DFT results

| crystal | symmetry | theory | mass density [g/cc] | mean nearest-neighbour distance [Å] | lattice parameter along the a axis [Å] | lattice parameter c [Å] | mean distance d_avg of the 4 nearest atoms from the Pb site [Å] |
|---|---|---|---|---|---|---|---|
| Pb2Zn5S4Se3 | R3m | HSE06 | 5.282 | 2.465 | 3.976 | 76.22 | 2.897 |